Compound  Space group  Method  PBEsol gap of the bands other than f, at the valence in the Hubbard-I limit [eV]
YbVO4  I41/a  GGA-PBEsol  2.6